First-principles data

compound, symmetry, system, method, remark, result
Ca-Si co-doped wurtzite AlN with 8.33% Ca and 8.33% Si on the cation sites, -, "(0001) film at +2% biaxial strain, one quasi-random Al40Ca4Si4N48 cell, uniform polarization reversal through the layered hexagonal structure", DFT (LDA), not checked against measurements, "polarization reversal barrier 277.1 meV per formula unit; energy of the switched state relative to the initial state, with the dopant sites unchanged 2.7 meV per formula unit; Psp (half the switching charge along c) 123.7 μC/cm²"
amorphous SiO2 (4.1 OH/nm²), -, "etch step (*O)SiF3 + H2O(g) → *OH + SiF3(OH)(g) (H2O breaking the last Si-O back bond; once the site has reacted with 2 HF), at a site where one Si atom starts bonded to F at 1.56, F at 1.57, F at 1.57, O at 1.60 Å, 1.45 nm² cell", rev-vdW-DF2//r²SCAN+rVV10, "not checked against measurements; a better way to the gas may need less; one patch of a glass that a learned potential made; one site of one small amorphous model; the surface is metastable, as it has a lower form", product desorption energy 0.65 eV
gas-phase SiH4 activation by Rh(acac)(cod) leading to the oxidative addition product RhH(SiH3)(acac)(cod), -, "acac: acetylacetonate, cod: 1,5-cyclooctadiene", r²SCAN-D4//ωB97X-D3(BJ), the same calculation in ωB97M-V missed its lab check on activation energies, activation enthalpy ΔH‡ at 298 K for the singlet pathway from isolated reactants 22.2 kJ mol⁻¹
gas-phase dissociative electron attachment e⁻ + Zr(vinyl)(OMe)3 → Zr(vinyl)(OMe)2 + OCH3⁻, -, -, ωB97M-V//ωB97X-D3(BJ), not checked against measurements, minimum energy thermochemically required for the reaction at 0 K 3.43 eV
"imidazole adsorbed on Si(100)-(2×1), with one OH and one H on each dimer, and every OH on the same side of the row", -, "coverage 0.85 per nm², intact", rev-vdW-DF2//r²SCAN+rVV10, not checked against measurements, adsorption energy (negative if bound) -0.78 eV
"an As dangling bond (backed by one As, one Ga and one In) near the interface of Al2O3 on As-terminated In0.5Ga0.5As(001)", -, "1.3 Å into the In0.5Ga0.5As from interface 1, the upper As-terminated (001) face of In0.5Ga0.5As against Al2O3, total charge 0, reaction: As-H + H2O → As-OH + H2", RPBE, one path at one site in one model; an end point may not be fully relaxed; the path dips below its end; not checked against measurements, energy change of the reaction (products minus reactants) 0.13 eV
aqueous half-reaction [IrCl(H2O)5]³⁺ + e⁻ ⇌ [IrCl(H2O)5]²⁺, -, -, r²SCAN-D4/SMD//B3LYP-D4 with no outer waters and a literature proton hydration energy, the same calculation in ωB97M-V/SMD missed its lab check; the method's mean absolute error on like measurements is 0.26 V; a structure keeps a stray imaginary mode, standard half-cell reduction potential versus SHE 2.33 V
reaction HCl* → Cl* + H* on Al/Ni-terminated NiAl(110) precovered with 8.5 O per nm², -, 0.94 nm² cell, harmonic transition-state theory on optB88-vdW//rev-vdW-DF2, "the same calculation in rev-vdW-DF2 missed its lab check on clean surfaces' barriers; the barrier may be too high, as the path starts above the reactants' lowest state; the surface itself rearranges; the layer rearranges into a higher form than its reference, and a lower one may exist", "log10 of the forward rate constant in s⁻¹ at 200 °C 5.9; log10 of the forward rate constant in s⁻¹ at 300 °C 6.9; log10 of the forward rate constant in s⁻¹ at 400 °C 7.6; log10(sr) at 300 °C, with sr the reactive sticking coefficient without blocking by the layer -4.6"
amorphous Al2O3 with 7.2 OH per nm², -, "2,2,6,6-tetramethyl-3,5-heptanedione (enol) adsorbed, 2.22 nm² cell", r²SCAN+rVV10, not checked against measurements; one patch of a glass that a learned potential made; the slab has a lower form, molecular adsorption energy (negative if bound) -1.47 eV
dissociation of adsorbed MoO(NH2) into adsorbed Mo(NH2) and O on Mo/N-terminated β-Mo2N(001), -, -, r²SCAN+rVV10//rev-vdW-DF2, this method puts whole depositions too far uphill, "reaction energy relative to isolated adsorbed species, without coadsorbate interactions 1.54 eV"
low-density amorphous InGaZnO4 (5.53 g/cm³), -, "O atom (bonded to 1 In, 1 Ga and 1 Zn; 3.36 Å from the defect) at an O vacancy (charge +2; the missing O was bonded to 3 In; nearest metals In at 2.3 Å, In at 2.4 Å, In at 3.0 Å, Ga at 3.5 Å and In at 3.6 Å)", DFT (r2SCAN), "not checked against measurements; a learned potential made the glass; includes a lasting rearrangement of the glass; without the cell's charged background, about 0.2 eV higher per unit of positive charge; with the core hole its sign may differ", "O 1s binding energy shift in the initial-state approximation, relative to the O mean in the pristine film 0.21 eV; O 1s binding energy shift without final-state effects, relative to the same atom in the absence of the defect 0.19 eV"
"freestanding (010)-oriented ZrO2 thin film 7 cation layers thick, cut from the ferroelectric orthorhombic Pca2_1 phase", -, "polar axis c, bare", r²SCAN+rVV10, the same calculation in HSE06 missed its lab check; the k-mesh can miss a band edge, ionization energy from the bulk VBM at the surface with the higher vacuum level 7.69 eV; ionization energy from the bulk VBM at the surface with the lower vacuum level 7.57 eV
H interstitial in amorphous In-Ga-Zn-O (In:Ga:Zn = 3:2:1), -, "174-atom sample no. 6, Fermi level at the conduction band minimum, against ½H2", DFT (r2SCAN), a learned potential made the glass; not checked against measurements; the trap may ionise in a larger cell, lowest formation energy over all sites for a hydroxyl next to two trapped electrons at charge -1 0.35 eV
F-doped silicon oxide (SiOF) with 7 at.% F (amorphous Si36F8O68 model), -, "reaction Si-O + HF → Si-F + H-O of one molecule with one Si-O bond, at the bond with the lowest transition state found", r²SCAN on r²SCAN+rVV10 geometries, "barely checked against measurements; the glass is a bond-switching model; probably about 0.2 eV too low, to judge by coupled cluster on molecules; the attacked bond doesn't fully break", barrier height from the molecule's lowest-energy configuration adjacent to the bond 1.01 eV
Si-N cleavage reaction in the SiN_x wet etch by aqueous HF (model cluster Si(NH2)2F-NHSiH3), -, "2 further explicit waters, etchant at 1 mol/L, associative path", r²SCAN-D4/SMD//B3LYP-D4, this method missed its lab check; the vibrations don't confirm a saddle, Gibbs energy change from the separated reactants to the fifth transition state (Si–N bond rupture) at 25 °C -41.9 kJ mol⁻¹
tetragonal (P42/nmc) HfO2 with Ba on 3.12% of the cation sites and compensating vacancies on 1.56% of the O sites, -, "clamped to the polar phase's (111) plane at +1% biaxial strain, in its own lowest orientation, one quasi-random Hf31BaO63 cell", r²SCAN+rVV10, "the tetragonal cell is distorted, and is tetragonal only on average", effective coordination number of Ba 8.5; mean bond length around Ba 2.638 Å; effective coordination number of Hf 6.7; mean bond length around Hf 2.142 Å; effective coordination number of O 3.4; mean bond length around O 2.146 Å
reaction of Al(CH3CH(CH2)CH3)2* with RuCl2(CO)3* to form Al(CH3CH(CH2)CH3)2Cl* and RuCl(CO)3* on Al-terminated RuAl(100), -, -, r²SCAN+rVV10//rev-vdW-DF2, this method puts whole depositions too far uphill, "reaction energy relative to isolated adsorbed species, without coadsorbate interactions -1.31 eV"
gas-phase ion-pair formation e⁻ + In(NHMe) → In⁺ + NHMe⁻ + e⁻, -, -, PBE0-D3(BJ)//ωB97X-D3(BJ), not checked against measurements, minimum energy thermochemically required for the reaction at 0 K 8.14 eV
gas-phase reaction Al(CH3CH(CH2)CH3)2(CH3O) → Al(CH3CH(CH2)CH3)(CH3O) + CH3CH(CH2)CH3, -, -, RPBE//PBE0-D3(BJ), not checked against measurements, reaction enthalpy at 298 K 262.0 kJ mol⁻¹
Br/γ-TiAl(110) (Al termination), -, -, rev-vdW-DF2, -, shortest Br–Al bond length between adsorbate and surface 2.57 Å
InGaZnO4 (space group R3m) doped with 3.1×10²¹ cm⁻³ Ta on 25% of the In sites, -, "crystal with Ga and Zn in separate layers, periodic array of neutral dopants, at the undoped r2SCAN lattice, no spin-orbit coupling", LAK on r²SCAN geometries, not checked against measurements, mean energy of the second-lowest majority-spin Ta d level in the conduction band (above the valence band edge) 4.22 eV; bottom of the second-lowest majority-spin Ta d level in the conduction band (above the valence band edge) 3.89 eV; top of the second-lowest majority-spin Ta d level in the conduction band (above the valence band edge) 4.59 eV; filling of the second-lowest majority-spin Ta d level in the conduction band 0.0 %; share on Ta of the second-lowest majority-spin Ta d level in the conduction band 64 %
VRh3, No. 221, -, DFT (PBEsol), not checked against measurements, ρλ at constant λ 9.03 ×10⁻¹⁶ Ω m²
Mo, Im-3m, "interstitial B, under 1 bar each of B2H6 and H2, if no compound forms", DFT (r2SCAN), this method missed its lab check on heats of solution, log₁₀ solubility of B (B/host atomic ratio) at 100 °C -16.8; log₁₀ solubility of B (B/host atomic ratio) at 400 °C -6.9; log₁₀ solubility of B (B/host atomic ratio) at 800 °C -2.1
gaseous GaMeF2, -, name: difluoro(methyl)gallium, r²SCAN-D4//ωB97X-D3(BJ), not checked against measurements, adiabatic ionization energy (AIE) 10.85 eV; EA (adiabatic) 0.93 eV; anion VDE 2.01 eV